Computed values

amorphous Ta2O5 with 4.7 OH per nm², carrying the product of O-H* + Ru(dmbd)(CO)3 → O-Ru(CO)3(dmbd·H)*, H2 adsorbed, 1.27 nm² cell, gas at 10 Pa by transition-state theory on rev-vdW-DF2//r2SCAN+rVV10 (remark: not checked against measurements; one patch of a glass that a learned potential made; the precursor's own reaction is doubtful; the slab has a lower form) => common logarithm of the fraction of sites occupied by the intact molecule at equilibrium at 250 °C, disregarding reactions -7.2
CH₃CHCH₂N(CH₃)CH₃* dissociation to CH₃N(CH₃)CH₂CHCH₂* + H* on the NiSi(111) surface exposing both Ni and Si by harmonic transition-state theory on RPBE//rev-vdW-DF2 => base-10 logarithm of the forward reaction rate constant in s⁻¹ at 200 °C -4.3, base-10 logarithm of the forward reaction rate constant in s⁻¹ at 300 °C -1.3, base-10 logarithm of the forward reaction rate constant in s⁻¹ at 400 °C 0.9, base-10 logarithm of the per-site reverse rate constant in s⁻¹ at 300 °C and unit coverages -0.9
HfO₂(1̄11) (monoclinic, hydroxylated, terminal OH 2.3/nm², bridging OH 2.3/nm²), band of the C-C stretch of CH bonded to two C (mixed with the bend of CH bonded to two C; the highest in wavenumber of 3 such; 2 modes per cell) at the reacting site after the step OH* + aniline → NHPh* + H2O, 1.3 nm² cell by PBEsol (remark: not checked against measurements; the product may have lower forms) => per-cell infrared absorption intensity for light polarized normal to the surface 31 km/mol
Ru growth on Ru(0001) by thermal ALD with sequential exposures to (p-cymene)(trimethylenemethane)ruthenium and O₃, doses: 10 Pa for 2 s then 100 Pa for 10 s, with 5 s purges, cymene: p-cymene, tmm: trimethylenemethane by a mean-field microkinetic model on optB88-vdW//rev-vdW-DF2 (worse than guessing on published processes) (remark: this model missed its lab check; the model has no sink for the precursor's carbon, so any that stays limits growth; no sign that the precursor is stable) => highest temperature of the ALD window, scanned from 50 to 400 °C 400 °C